Relaxed structures from a DFT study of Y on Ga's site at the threading edge (a-type) dislocation in GaN (P63mc)

They can include metastable forms and reference structures, such as a clean host or a free molecule. Learned potentials proposed many of the starting structures, and made any amorphous part.

The defect in the dipole's cell (Ga339N340Y, charge -2), relaxed in r2SCAN:
680
Lattice="27.1054 0 -0.0001 1.511 27.6512 -0.0001 0 0 10.3674" pbc="T T T"
Ga 19.519 1.532 0.002
Ga 16.19 1.599 0.005
Ga 22.855 1.588 0.001
Ga 12.816 1.776 0.007
Ga 26.249 1.759 0.003
Ga 2.56 1.951 0.005
Ga 9.423 1.961 0.007
Ga 5.997 2.139 0.003
Ga 17.883 4.28 0.003
Ga 21.158 4.268 0.002
Ga 24.459 4.346 0
Ga 14.596 4.38 0.003
Ga 11.263 4.551 0.002
Ga 4.123 4.745 0.006
Ga 7.866 4.764 0.009
Ga 19.521 7.005 0.002
Ga 22.715 7.028 0
Ga 16.336 7.069 0.003
Ga 13.169 7.206 0.003
Ga 1.945 7.352 0
Ga 10.044 7.406 0.004
Ga 17.974 9.803 0.003
Ga 21.071 9.768 0
Ga 24.162 9.843 0
Ga 14.91 9.936 0.006
Ga 27.195 10.035 0.002
Ga 11.897 10.13 0.008
Ga 3.011 10.377 0
Ga 8.97 10.418 0.004
Ga 16.489 12.681 0.003
Ga 13.502 12.895 0.005
Ga 10.528 13.123 0.008
Ga 4.452 13.266 0.004
Ga 7.515 13.286 0.007
Ga 18.03 15.404 -0.001
Ga 15.075 15.665 0.001
Ga 12.077 15.862 0.009
Ga 2.9 15.973 0.001
Ga 9.046 16.013 0.01
Ga 5.972 16.054 0.007
Ga 13.675 18.608 0.01
Ga 10.611 18.748 0.013
Ga 4.394 18.798 0.005
Ga 7.509 18.817 0.01
Ga 15.421 21.311 0.022
Ga 12.271 21.462 0.013
Ga 5.919 21.571 0.006
Ga 9.102 21.553 0.01
Ga 17.485 23.904 0.005
Ga 14.108 24.1 0.01
Ga 10.792 24.247 0.009
Ga 4.222 24.268 0.003
Ga 7.51 24.304 0.007
Ga 19.341 26.461 0.002
Ga 15.925 26.67 0.009
Ga 26.152 26.671 0.001
Ga 2.46 26.866 0.003
Ga 12.54 26.857 0.009
Ga 5.843 27.015 0.005
Ga 9.173 27.012 0.007
N 22.473 18.034 1.829
N 17.975 9.802 1.948
N 21.075 9.763 1.944
N 24.171 9.84 1.943
N 27.213 10.04 1.944
N 3.034 10.376 1.929
N 8.942 10.419 1.933
N 5.988 10.652 1.908
N 19.523 12.54 1.931
N 22.577 12.549 1.926
N 16.496 12.688 1.944
N 25.59 12.748 1.933
N 1.436 13.065 1.937
N 10.531 13.133 1.946
N 4.438 13.293 1.935
N 7.526 13.313 1.938
N 21.049 15.238 1.894
N 18.035 15.406 1.93
N 24.038 15.409 1.9
N 15.075 15.681 1.946
N 26.974 15.782 1.931
N 2.891 15.99 1.94
N 9.055 16.03 1.949
N 5.971 16.067 1.946
N 19.604 18.001 1.854
N 16.692 18.444 1.939
N 25.354 18.512 1.92
N 1.302 18.704 1.939
N 4.395 18.806 1.949
N 18.485 21.242 1.899
N 23.598 21.201 1.871
N 26.74 21.41 1.922
N 2.755 21.512 1.949
N 19.522 1.516 1.968
N 16.193 1.579 1.972
N 22.855 1.563 1.968
N 26.255 1.733 1.968
N 12.808 1.76 1.972
N 2.568 1.929 1.971
N 9.415 1.944 1.974
N 5.996 2.108 1.98
N 17.883 4.268 1.965
N 21.162 4.253 1.964
N 24.468 4.328 1.964
N 14.588 4.367 1.968
N 0.73 4.498 1.968
N 11.24 4.543 1.972
N 4.17 4.718 1.977
N 7.816 4.739 1.98
N 19.523 6.997 1.957
N 22.73 7.019 1.956
N 16.324 7.064 1.96
N 25.953 7.135 1.957
N 13.121 7.208 1.963
N 2.093 7.359 1.957
N 9.892 7.417 1.961
N 5.211 7.801 1.958
N 6.779 7.812 1.96
N 14.904 9.943 1.953
N 11.877 10.142 1.953
N 13.506 12.91 1.951
N 12.08 15.877 1.951
N 13.668 18.623 1.953
N 7.511 18.825 1.954
N 10.612 18.76 1.956
N 15.424 21.315 1.967
N 12.271 21.465 1.962
N 5.925 21.57 1.957
N 9.103 21.554 1.961
N 21.043 23.574 1.98
N 17.431 23.937 1.971
N 24.612 23.904 1.959
N 14.089 24.088 1.969
N 28.013 24.121 1.957
N 10.786 24.235 1.968
N 4.228 24.253 1.962
N 7.51 24.293 1.966
N 19.347 26.439 1.976
N 22.718 26.437 1.972
N 26.16 26.644 1.966
N 15.911 26.661 1.972
N 2.466 26.841 1.966
N 12.534 26.838 1.972
N 5.841 26.994 1.971
N 9.174 26.993 1.973
Y 20.236 20.018 2.465
Ga 17.853 0.648 2.596
Ga 21.189 0.644 2.594
Ga 14.461 0.836 2.601
Ga 24.588 0.824 2.596
Ga 0.897 1.019 2.598
Ga 11.077 1.019 2.602
Ga 4.313 1.191 2.597
Ga 7.678 1.191 2.598
Ga 16.22 3.426 2.598
Ga 19.519 3.362 2.596
Ga 22.826 3.409 2.595
Ga 12.879 3.595 2.6
Ga 26.183 3.567 2.597
Ga 2.485 3.764 2.602
Ga 9.497 3.782 2.604
Ga 5.996 3.982 2.604
Ga 17.909 6.111 2.597
Ga 21.132 6.095 2.596
Ga 14.688 6.211 2.599
Ga 24.369 6.168 2.595
Ga 0.527 6.332 2.595
Ga 11.45 6.382 2.599
Ga 3.818 6.539 2.598
Ga 8.176 6.562 2.601
Ga 19.517 8.839 2.596
Ga 16.402 8.909 2.6
Ga 22.646 8.859 2.595
Ga 25.756 8.972 2.598
Ga 13.324 9.053 2.603
Ga 1.701 9.184 2.601
Ga 10.292 9.249 2.605
Ga 4.61 9.558 2.597
Ga 7.378 9.574 2.598
Ga 17.976 11.642 2.594
Ga 21.053 11.597 2.589
Ga 24.133 11.674 2.59
Ga 14.943 11.793 2.6
Ga 27.157 11.884 2.593
Ga 11.947 11.997 2.6
Ga 3.006 12.2 2.596
Ga 8.973 12.242 2.601
Ga 5.987 12.409 2.599
Ga 19.502 14.367 2.578
Ga 22.575 14.364 2.579
Ga 16.494 14.534 2.595
Ga 25.599 14.579 2.584
Ga 13.525 14.768 2.598
Ga 1.437 14.902 2.59
Ga 10.529 14.968 2.601
Ga 4.447 15.098 2.599
Ga 7.508 15.119 2.602
Ga 21.018 17.018 2.567
Ga 24.045 17.193 2.558
Ga 18.069 17.256 2.59
Ga 15.136 17.541 2.593
Ga 26.944 17.625 2.581
Ga 12.111 17.718 2.602
Ga 2.872 17.813 2.594
Ga 5.958 17.889 2.599
Ga 9.051 17.854 2.602
Ga 22.934 19.639 2.614
Ga 16.962 20.276 2.618
Ga 25.325 20.375 2.586
Ga 1.223 20.532 2.594
Ga 13.816 20.457 2.602
Ga 4.352 20.634 2.596
Ga 10.671 20.591 2.601
Ga 7.512 20.654 2.599
Ga 19.019 22.934 2.617
Ga 22.961 22.915 2.592
Ga 15.709 23.123 2.596
Ga 26.38 23.2 2.585
Ga 2.6 23.335 2.59
Ga 12.406 23.29 2.598
Ga 5.879 23.4 2.595
Ga 9.138 23.385 2.598
Ga 21.031 25.487 2.589
Ga 17.567 25.739 2.604
Ga 24.487 25.724 2.591
Ga 14.184 25.911 2.601
Ga 27.911 25.939 2.594
Ga 4.183 26.086 2.595
Ga 7.508 26.131 2.597
Ga 10.826 26.07 2.599
N 22.347 19.835 4.303
N 19.595 19.78 4.399
N 21.126 6.102 4.549
N 24.346 6.174 4.548
N 0.447 6.325 4.545
N 11.532 6.368 4.549
N 3.562 6.497 4.527
N 8.437 6.519 4.529
N 19.515 8.831 4.541
N 16.402 8.896 4.543
N 22.642 8.852 4.538
N 13.338 9.034 4.544
N 25.741 8.961 4.538
N 1.665 9.164 4.536
N 10.331 9.224 4.541
N 4.539 9.541 4.508
N 7.452 9.558 4.511
N 17.966 11.62 4.534
N 21.055 11.584 4.528
N 24.139 11.663 4.528
N 14.928 11.765 4.54
N 27.164 11.868 4.532
N 11.938 11.971 4.543
N 3.006 12.19 4.527
N 8.977 12.232 4.533
N 5.989 12.37 4.519
N 19.497 14.341 4.511
N 22.586 14.364 4.508
N 16.465 14.495 4.531
N 25.607 14.574 4.52
N 13.502 14.735 4.542
N 1.454 14.882 4.528
N 10.514 14.95 4.541
N 4.458 15.078 4.532
N 7.499 15.098 4.536
N 21.019 17.036 4.478
N 18.011 17.187 4.513
N 24.032 17.248 4.481
N 15.098 17.505 4.537
N 26.959 17.602 4.52
N 12.089 17.699 4.547
N 2.88 17.8 4.535
N 9.038 17.841 4.545
N 5.956 17.879 4.542
N 25.192 20.334 4.521
N 1.188 20.526 4.541
N 4.341 20.634 4.547
N 22.918 22.958 4.549
N 26.361 23.202 4.549
N 17.845 0.681 4.564
N 21.195 0.679 4.562
N 14.461 0.862 4.564
N 24.59 0.858 4.558
N 11.075 1.048 4.566
N 0.896 1.05 4.561
N 4.317 1.226 4.567
N 7.671 1.225 4.569
N 16.218 3.446 4.559
N 19.519 3.381 4.558
N 22.826 3.432 4.557
N 12.886 3.61 4.561
N 26.177 3.589 4.557
N 2.472 3.78 4.565
N 9.509 3.794 4.568
N 5.996 4.043 4.58
N 17.912 6.115 4.551
N 14.71 6.211 4.551
N 16.854 20.275 4.557
N 13.778 20.452 4.554
N 10.653 20.589 4.553
N 7.502 20.654 4.551
N 19.131 22.943 4.578
N 15.716 23.161 4.564
N 2.594 23.35 4.553
N 12.401 23.311 4.562
N 5.875 23.414 4.556
N 9.132 23.399 4.559
N 21.028 25.545 4.566
N 17.577 25.756 4.57
N 24.487 25.762 4.557
N 14.181 25.946 4.565
N 27.908 25.968 4.557
N 4.185 26.114 4.56
N 10.819 26.099 4.564
N 7.506 26.154 4.561
Ga 4.885 7.72 5.093
Ga 7.11 7.735 5.096
Ga 22.424 18.139 5.134
Ga 23.407 21.12 5.144
Ga 19.519 1.532 5.186
Ga 16.19 1.6 5.189
Ga 22.855 1.588 5.186
Ga 12.816 1.776 5.192
Ga 26.248 1.758 5.187
Ga 2.559 1.95 5.189
Ga 9.423 1.961 5.191
Ga 5.996 2.138 5.187
Ga 17.883 4.281 5.187
Ga 21.159 4.268 5.186
Ga 24.459 4.346 5.184
Ga 14.596 4.38 5.187
Ga 0.708 4.512 5.183
Ga 11.263 4.55 5.186
Ga 4.123 4.745 5.19
Ga 7.866 4.764 5.192
Ga 19.521 7.006 5.186
Ga 22.715 7.029 5.184
Ga 16.336 7.069 5.187
Ga 25.906 7.142 5.183
Ga 13.169 7.207 5.186
Ga 1.944 7.353 5.185
Ga 10.044 7.406 5.188
Ga 17.974 9.804 5.188
Ga 21.071 9.77 5.185
Ga 24.161 9.847 5.185
Ga 14.91 9.937 5.19
Ga 27.193 10.039 5.187
Ga 11.897 10.13 5.192
Ga 3.01 10.377 5.184
Ga 8.969 10.418 5.188
Ga 5.989 10.578 5.175
Ga 19.518 12.548 5.181
Ga 22.574 12.567 5.179
Ga 16.489 12.682 5.187
Ga 25.589 12.755 5.18
Ga 13.502 12.895 5.189
Ga 1.442 13.057 5.183
Ga 10.528 13.123 5.191
Ga 4.451 13.266 5.188
Ga 7.515 13.286 5.191
Ga 21.03 15.28 5.168
Ga 18.031 15.406 5.177
Ga 24.026 15.456 5.172
Ga 15.073 15.665 5.184
Ga 26.982 15.767 5.175
Ga 12.076 15.862 5.192
Ga 2.898 15.973 5.186
Ga 9.046 16.013 5.194
Ga 5.97 16.054 5.191
Ga 19.573 18.121 5.17
Ga 16.698 18.425 5.172
Ga 25.352 18.48 5.159
Ga 13.674 18.607 5.194
Ga 1.294 18.686 5.184
Ga 10.61 18.748 5.196
Ga 4.391 18.797 5.19
Ga 7.507 18.817 5.194
Ga 18.606 21.067 5.203
Ga 15.42 21.314 5.197
Ga 26.645 21.368 5.195
Ga 2.723 21.507 5.188
Ga 12.272 21.462 5.196
Ga 5.913 21.57 5.191
Ga 9.099 21.553 5.194
Ga 21.009 23.64 5.193
Ga 17.479 23.898 5.203
Ga 24.577 23.913 5.185
Ga 14.107 24.1 5.195
Ga 27.987 24.128 5.185
Ga 10.791 24.246 5.193
Ga 4.218 24.265 5.188
Ga 7.508 24.303 5.191
Ga 19.34 26.464 5.187
Ga 22.716 26.462 5.183
Ga 15.924 26.669 5.196
Ga 26.149 26.668 5.187
Ga 2.457 26.863 5.188
Ga 12.54 26.857 5.193
Ga 5.842 27.014 5.189
Ga 9.172 27.011 5.191
N 22.483 18.122 7.026
N 17.883 4.269 7.149
N 21.162 4.254 7.147
N 24.469 4.33 7.148
N 19.523 7 7.141
N 22.73 7.022 7.14
N 16.324 7.066 7.144
N 25.952 7.138 7.141
N 13.121 7.208 7.147
N 2.092 7.36 7.14
N 9.892 7.416 7.145
N 5.211 7.801 7.142
N 6.779 7.812 7.143
N 17.976 9.806 7.132
N 21.076 9.77 7.128
N 24.169 9.848 7.128
N 14.904 9.944 7.137
N 27.211 10.045 7.128
N 11.877 10.141 7.137
N 3.035 10.376 7.113
N 8.942 10.418 7.117
N 5.988 10.652 7.092
N 19.523 12.551 7.116
N 22.573 12.571 7.112
N 16.496 12.69 7.127
N 25.585 12.762 7.117
N 13.505 12.909 7.134
N 1.437 13.064 7.121
N 10.53 13.132 7.13
N 4.438 13.292 7.119
N 7.526 13.313 7.122
N 21.034 15.281 7.085
N 18.035 15.411 7.108
N 24.029 15.46 7.098
N 15.072 15.679 7.13
N 26.981 15.781 7.116
N 12.079 15.877 7.134
N 2.892 15.989 7.124
N 9.054 16.029 7.133
N 5.971 16.067 7.13
N 19.562 18.106 7.083
N 16.666 18.437 7.116
N 25.381 18.499 7.096
N 13.659 18.624 7.137
N 1.305 18.698 7.123
N 4.395 18.805 7.133
N 7.509 18.825 7.137
N 10.608 18.761 7.139
N 18.522 21.145 7.133
N 23.522 21.168 7.059
N 15.407 21.323 7.141
N 26.657 21.365 7.129
N 2.729 21.504 7.134
N 12.265 21.466 7.145
N 5.916 21.568 7.141
N 9.098 21.554 7.144
N 24.602 23.903 7.145
N 28 24.107 7.142
N 4.222 24.249 7.146
N 7.508 24.292 7.15
N 26.158 26.643 7.15
N 2.462 26.837 7.15
N 19.52 1.517 7.152
N 16.192 1.58 7.155
N 22.856 1.566 7.152
N 26.255 1.733 7.151
N 12.81 1.756 7.156
N 2.566 1.927 7.155
N 9.415 1.943 7.158
N 5.995 2.107 7.163
N 14.588 4.367 7.152
N 0.73 4.499 7.151
N 11.241 4.542 7.155
N 4.169 4.718 7.161
N 7.817 4.738 7.164
N 21.033 23.613 7.165
N 17.46 23.892 7.161
N 14.093 24.087 7.154
N 10.786 24.235 7.152
N 19.345 26.443 7.159
N 22.718 26.443 7.155
N 15.919 26.648 7.158
N 12.535 26.837 7.156
N 5.839 26.992 7.155
N 9.173 26.992 7.157
Ga 21.029 17.108 7.71
Ga 24.001 17.306 7.744
Ga 22.159 19.956 7.741
Ga 17.849 0.648 7.78
Ga 21.19 0.647 7.777
Ga 14.465 0.828 7.784
Ga 24.588 0.823 7.779
Ga 0.895 1.016 7.781
Ga 11.078 1.018 7.786
Ga 4.312 1.19 7.78
Ga 7.678 1.191 7.782
Ga 16.219 3.426 7.782
Ga 19.519 3.363 7.78
Ga 22.826 3.41 7.779
Ga 12.881 3.592 7.784
Ga 26.183 3.567 7.78
Ga 2.484 3.763 7.786
Ga 9.498 3.781 7.788
Ga 5.996 3.982 7.787
Ga 17.909 6.112 7.781
Ga 21.132 6.097 7.779
Ga 14.688 6.212 7.782
Ga 24.369 6.17 7.779
Ga 0.526 6.334 7.779
Ga 11.45 6.381 7.782
Ga 3.817 6.539 7.781
Ga 8.176 6.562 7.785
Ga 19.518 8.842 7.78
Ga 16.402 8.911 7.783
Ga 22.646 8.863 7.778
Ga 25.754 8.976 7.78
Ga 13.324 9.053 7.786
Ga 1.699 9.186 7.784
Ga 10.292 9.249 7.789
Ga 4.61 9.557 7.781
Ga 7.378 9.574 7.782
Ga 17.978 11.647 7.778
Ga 21.054 11.607 7.771
Ga 24.128 11.687 7.772
Ga 14.943 11.793 7.783
Ga 27.151 11.892 7.775
Ga 11.947 11.996 7.784
Ga 3.006 12.199 7.78
Ga 8.973 12.241 7.785
Ga 5.987 12.408 7.783
Ga 19.506 14.384 7.765
Ga 22.57 14.403 7.755
Ga 16.495 14.536 7.778
Ga 25.582 14.605 7.763
Ga 13.523 14.765 7.782
Ga 1.437 14.9 7.775
Ga 10.528 14.967 7.785
Ga 4.447 15.098 7.783
Ga 7.507 15.118 7.786
Ga 18.051 17.255 7.765
Ga 15.121 17.535 7.781
Ga 26.94 17.626 7.767
Ga 12.105 17.718 7.786
Ga 2.871 17.814 7.778
Ga 5.957 17.889 7.783
Ga 9.048 17.854 7.786
Ga 19.878 19.935 7.825
Ga 16.912 20.265 7.781
Ga 25.13 20.323 7.762
Ga 1.171 20.526 7.769
Ga 13.806 20.459 7.787
Ga 4.337 20.633 7.777
Ga 10.666 20.592 7.784
Ga 7.506 20.654 7.782
Ga 19.107 22.872 7.785
Ga 22.936 22.889 7.758
Ga 15.717 23.121 7.784
Ga 26.358 23.169 7.765
Ga 2.591 23.328 7.773
Ga 12.407 23.291 7.782
Ga 5.876 23.399 7.779
Ga 9.137 23.385 7.781
Ga 21.029 25.498 7.775
Ga 17.58 25.71 7.783
Ga 24.484 25.72 7.774
Ga 14.186 25.909 7.785
Ga 27.904 25.929 7.775
Ga 4.18 26.083 7.778
Ga 7.507 26.13 7.78
Ga 10.827 26.07 7.783
N 21.038 17.025 9.63
N 22.522 19.787 9.582
N 17.845 0.681 9.749
N 21.195 0.679 9.746
N 14.461 0.863 9.747
N 24.591 0.861 9.742
N 11.075 1.048 9.749
N 0.897 1.052 9.744
N 16.218 3.446 9.743
N 19.519 3.381 9.742
N 22.826 3.432 9.74
N 12.886 3.611 9.744
N 26.177 3.59 9.741
N 2.473 3.78 9.749
N 17.912 6.115 9.734
N 21.126 6.101 9.733
N 14.71 6.211 9.735
N 24.346 6.174 9.731
N 0.448 6.324 9.728
N 11.532 6.368 9.733
N 3.563 6.497 9.71
N 8.437 6.519 9.713
N 19.514 8.83 9.724
N 16.402 8.895 9.727
N 22.641 8.851 9.722
N 13.337 9.033 9.728
N 25.742 8.959 9.721
N 1.667 9.162 9.719
N 10.331 9.224 9.725
N 4.54 9.541 9.692
N 7.453 9.557 9.694
N 17.966 11.619 9.717
N 21.054 11.581 9.711
N 24.141 11.659 9.71
N 14.928 11.764 9.724
N 27.17 11.862 9.715
N 11.938 11.971 9.727
N 3.007 12.19 9.711
N 8.977 12.232 9.716
N 5.99 12.37 9.703
N 19.496 14.341 9.698
N 22.587 14.353 9.687
N 16.466 14.493 9.715
N 25.624 14.556 9.699
N 13.503 14.735 9.726
N 1.456 14.882 9.714
N 10.515 14.95 9.725
N 4.459 15.077 9.716
N 7.5 15.098 9.72
N 18.004 17.18 9.686
N 24.071 17.21 9.67
N 15.101 17.506 9.726
N 26.963 17.606 9.712
N 12.09 17.699 9.731
N 2.885 17.799 9.721
N 9.039 17.841 9.729
N 5.959 17.878 9.726
N 19.678 19.818 9.725
N 16.84 20.267 9.718
N 25.254 20.345 9.702
N 1.22 20.527 9.718
N 13.777 20.454 9.739
N 4.352 20.634 9.728
N 10.654 20.589 9.737
N 7.505 20.654 9.734
N 19.135 22.958 9.743
N 22.935 22.96 9.73
N 26.371 23.216 9.732
N 12.401 23.311 9.746
N 2.598 23.353 9.737
N 5.877 23.415 9.739
N 9.133 23.399 9.742
N 17.577 25.76 9.748
N 24.49 25.768 9.741
N 14.181 25.946 9.748
N 27.911 25.974 9.738
N 4.186 26.116 9.743
N 10.819 26.099 9.748
N 7.506 26.154 9.745
N 4.318 1.227 9.751
N 7.672 1.225 9.753
N 9.509 3.794 9.752
N 5.996 4.043 9.763
N 15.718 23.158 9.752
N 21.031 25.544 9.756
Ga 4.885 7.72 10.277
Ga 7.111 7.735 10.28
Ga 21.037 15.28 10.334
Ga 24.04 15.429 10.33
Ga 19.586 18.086 10.311
Ga 22.462 18.111 10.256
Ga 25.341 18.498 10.316
Ga 18.56 21.102 10.345
Ga 23.486 21.122 10.294
Ga 26.687 21.381 10.337
Ga 0.709 4.512 10.366
Ga 25.906 7.14 10.366
Ga 5.99 10.578 10.359
Ga 19.518 12.546 10.363
Ga 22.575 12.561 10.358
Ga 25.595 12.744 10.361
Ga 1.442 13.057 10.365
Ga 26.981 15.769 10.353
Ga 16.708 18.426 10.359
Ga 1.298 18.69 10.361
Ga 2.74 21.51 10.366
Ga 21.018 23.627 10.363
Ga 24.581 23.918 10.357
Ga 27.994 24.137 10.365
Ga 22.717 26.462 10.365
